[r2SCAN on HSE06 geometries] 4H-silicon carbide (No. 186), Ir(Si) defect, 4H polytype, charge 0, spin 1/2, on the hexagonal site of Si, about Cs symmetry, nucleus: Ir with 4 C at 1.99 to 2.05 Å, part of the defect and with the most spin: integrated spin magnetization in the atom's Voronoi volume = 0.373 electrons